Simulation summary

formula & space group & case & theory & atomic spin population (Voronoi partitioning) [electrons] \\
\hline
monoclinic HfO2 & P21/c & Nb on Hf's site next to Sn on Hf's site, charge 0, spin 1/2, about C1 symmetry, nucleus: Sn with 7 O at 2.03 to 2.36 Å, part of the defect, 3.4 Å from the atom with the most spin & DD-PBE0 on HSE06 geometries & 0.020 \\